{"formula": "ScGaAl2N4", "sg": "P3m1", "xc": "DFT-LDA", "formation energy from the elements [eV/atom]": -1.50}
{"formula": "HfTiVN3", "sg": "P3m1", "xc": "DFT (PBE)", "remark": "doubtful: it includes the strain energy of another functional's geometry", "formation energy from the elements [eV/atom]": -1.66}
{"formula": "S₆SeSn₂Ta₂Te", "sg": "P3m1, no. 156", "xc": "rVV10", "formation energy from the elements [eV/atom]": -0.62}
{"formula": "TaSnS4", "case": "sheet", "xc": "PET-MAD-S 1.6 (machine-learned potential)", "formation energy from the elements [eV/atom]": -0.83}
{"formula": "HfO₂S₂Ti", "sg": "Cmmm, no. 65", "xc": "DFT (PBEsol)", "formation energy from the elements [eV/atom]": -2.16}
{"formula": "HfZrO4", "sg": "I41/a", "xc": "DFT (PBEsol)", "formation energy from the elements [eV/atom]": -3.59}
{"formula": "In7PAs5Sb", "sg": "R3m", "xc": "TPSS", "remark": "doubtful: it includes the strain energy of another functional's geometry", "formation energy from the elements [eV/atom]": -0.16}
{"formula": "KMnO₂", "sg": "I4̄2d, no. 122", "xc": "DFT-LDA", "remark": "doubtful: it includes the strain energy of another functional's geometry", "formation energy from the elements [eV/atom]": -1.83}
{"formula": "ZrHf3O8", "sg": "P2/m", "xc": "DFT-LDA", "formation energy from the elements [eV/atom]": -3.90}
{"formula": "gamma-InSe", "xc": "DFT-LDA", "formation energy from the elements [eV/atom]": -0.50, "lab value": "formation enthalpy = -0.6115 eV/atom (rhombohedral, 298 K)"}
{"formula": "Co₁₀LaY", "sg": "Pmmm, no. 47", "xc": "DFT (PBE)", "formation energy from the elements [eV/atom]": -0.06}
{"formula": "Pt3PdGe2Si2", "sg": "Pm", "xc": "SCAN", "remark": "doubtful: it includes the strain energy of another functional's geometry", "formation energy from the elements [eV/atom]": -0.68}
{"formula": "ClCo₂N", "sg": "P3m1, no. 156", "xc": "DFT (PBEsol)", "formation energy from the elements [eV/atom]": 0.02}
{"formula": "Mo₃O₁₂W", "sg": "Pm, no. 6", "xc": "rev-vdW-DF2", "formation energy from the elements [eV/atom]": -2.11}
{"formula": "GeSb2S4", "sg": "I-4m2", "xc": "PET-OMat-S (machine-learned potential)", "formation energy from the elements [eV/atom]": -0.14}
{"formula": "wurtzite InSb", "sg": "P63mc", "case": "started as Cmc21", "xc": "DFT (PBE)", "formation energy from the elements [eV/atom]": -0.11, "lab value": "InSb (F-43m): formation enthalpy = -7.44 kcal/mol (298 K)"}